DFT results

Task: estimate the hybrid DFT (HSE06) result for NbHfPt2Te8 in C2/m, monoclinic (remark: doubtful: it includes the strain energy of another functional's geometry).
Answer: formation energy -0.59 eV per atom

Q: What does HSE06+D3(BJ) give for Hf2ZrSnS8 in P1, triclinic?
A: The theoretical band gap is 1.12 eV.

Q: What does SevenNet-0 (machine-learned potential) give for InGeTe2 in P4/mmm?
A: The volume is 28.9 Å³ per atom.

Task: estimate the DFT (r2SCAN) result for MnFeCo2Ni in Fmm2, orthorhombic (-2.4% (001) biaxial strain).
Answer: density of states within about 0.2 eV of the Fermi level 0.960 states/eV per atom, spin polarisation near the Fermi level -13.52 % and largest spin moment on one atom 2.520 μB

Task: estimate the DFT (PBEsol) result for ZrFeCo4 in F-43m, cubic (-1.2% (001) biaxial strain).
Answer: magnetic moment 1.23 μB per atom

Task: estimate the r²SCAN+D3(BJ) result for Sr2Cu2O5 in Pbam, orthorhombic.
Answer: density of states within about 0.4 eV of the Fermi level 0.447 states/eV per atom

Q: What does PET-OMAD-S (machine-learned potential) give for NbTaIr6 in P-6m2, hexagonal (remark: without LO-TO splitting)?
A: The highest zone-center phonon is 217 cm⁻¹.

Q: What does TPSS give for KYFeCl6 in P312, trigonal?
A: The largest spin moment on one atom is 3.538 μB.

Q: What does DFT (PBEsol) give for W2CoAg4Cu in P4/mmm?
A: The formation energy is 0.82 eV per atom.

Q: What does CHGNet 0.3.0 (machine-learned potential) give for UCuSn in P63/mmc, hexagonal (+1% (0001) biaxial strain)?
A: The volume is 19.6 Å³ per atom.

Task: estimate the DFT (PBEsol) result for Pt3PdFe4 in P4mm, tetragonal.
Answer: density of states within about 0.2 eV of the Fermi level 0.768 states/eV per atom, spin polarisation near the Fermi level -45.79 %, largest spin moment on one atom 2.874 μB, magnetocrystalline anisotropy (positive for an easy axis) 0.981 meV/atom, magnetocrystalline anisotropy per volume (positive for an easy axis) 11.77 MJ/m³ and orbital moment of the most magnetic element 0.065 μB

Task: estimate the PET-OMAD-S (machine-learned potential) result for Mg3In2Sn3 in Immm, orthorhombic.
Answer: bulk modulus 45 GPa

Task: estimate the DFT (r2SCAN) result for Ni3Cu3Ga2 in Pmmm, orthorhombic (-1.5% (010) biaxial strain).
Answer: lattice constant a 3.560 Å, lattice constant b 3.742 Å, lattice constant c 6.816 Å, density 9.256 g/cm³, mean distance to the nearest neighbour 2.455 Å and shortest distance from Cu to its first shell of neighbours 2.457 Å

Task: estimate the SevenNet-0 (machine-learned potential) result for Nb2Ti4Mo3 in P-3m1, trigonal (remark: doubtful: it relaxed to a cell whose proportions differ from the given one's by over 8%).
Answer: bulk modulus 175 GPa

Task: estimate the PET-OMat-S (machine-learned potential) result for LaAg4Al3 in R-3m.
Answer: elastic constant C44 19.26 GPa, Poisson's ratio (Hill average) 0.361, longitudinal speed of sound in a polycrystal 3.997 km/s, transverse speed of sound in a polycrystal 1.866 km/s and elastic Debye temperature 230.2 K

Task: estimate the DFT (PBEsol) result for Mo2FeTe4 in P-1, triclinic.
Answer: lowest optical phonon at the zone centre (negative if imaginary) 69.80 cm⁻¹

Task: estimate the r²SCAN-L result for Au3In2 in P-3m1.
Answer: volume 22.0 Å³ per atom

Task: estimate the DFT (PBEsol) result for MnCo7 in P-6m2, hexagonal (remark: doubtful).
Answer: density 9.411 g/cm³, mean distance to the nearest neighbour 2.423 Å, lattice constant a 4.925 Å, lattice constant c 3.927 Å and mean distance from the Mn site to its 12 nearest neighbours 2.445 Å

Task: estimate the DFT (LDA) result for Cd2MgSSe2 in P-3m1, trigonal.
Answer: theoretical smallest direct gap 0.932 eV

Task: estimate the rigid-ion Morse (force field) result for SiGeO4 in Cmmm, orthorhombic.
Answer: bulk modulus 295 GPa

Q: What does DFT (r2SCAN) give for Ta2V2CrRh in P-1?
A: The volume is 14.7 Å³ per atom.

Q: What does hybrid DFT (HSE06) give for CoGe (cobalt monogermanide) in P63/mmc, hexagonal (wurtzite-type initial configuration)?
A: The density of states within about 0.2 eV of the Fermi level is 0.559 states/eV per atom and the mean Fermi velocity is 5.011 10⁵ m/s.

Task: estimate the PET-OMAD-S (machine-learned potential) result for Al7N2P3As2 in R3m, rhombohedral.
Answer: volume 18.0 Å³ per atom

Q: What does PBEsol+DMFT give for Fe6AlSnC2 in I4/mmm, tetragonal?
A: The largest lasting moment of a d shell in the paramagnet is 0.876 μB, the largest instantaneous moment of a d shell is 1.924 μB and the mass enhancement of the quasiparticles is 2.315.

Task: estimate the MACE-MPA-0 (machine-learned potential) result for W3Co3Pt2 in Pmm2, orthorhombic.
Answer: formation energy 0.10 eV per atom

Q: What does HSEsol give for RhNiPt2Al4 in Imm2, orthorhombic?
A: The theoretical band gap is 0.00 eV.

Q: What does WC give for BaCdCu2P2 in P-3m1, trigonal?
A: The density of states within about 0.2 eV of the Fermi level is 0.169 states/eV per atom.

Q: What does DFT (PBEsol) give for FeCu9Zn2 in P4/mmm, tetragonal?
A: The density of states within about 0.4 eV of the Fermi level is 0.546 states/eV per atom, the spin polarisation near the Fermi level is -39.34 % and the largest spin moment on one atom is 2.684 μB.

Q: What does hybrid DFT (HSE06) give for PbZn4S3Se2 in Imm2, orthorhombic?
A: The lattice constant a is 3.978 Å, the lattice constant b is 4.023 Å, the lattice constant c is 29.72 Å, the density is 5.048 g/cm³ and the mean distance to the nearest neighbour is 2.437 Å.

Q: What does r²SCAN+SOC give for baddeleyite-type TaNO (at p = 5 GPa)?
A: The theoretical band gap is 2.33 eV.
When TaNO (P21/c) at ambient pressure is measured, the band gap is 2.5 eV (approximate value).

Task: estimate the DFT (r2SCAN) result for Sc2Ni9Ga in P4/mmm, tetragonal (-2.4% (001) biaxial strain).
Answer: density of states within about 0.4 eV of the Fermi level 0.619 states/eV per atom, spin polarisation near the Fermi level -52.83 % and largest spin moment on one atom 0.398 μB

Task: estimate the DFT (PBEsol) result for monoclinic gallium(III) sulfide in Cc, monoclinic (+2.4% (001) biaxial strain).
Answer: electron effective mass 0.24 electron masses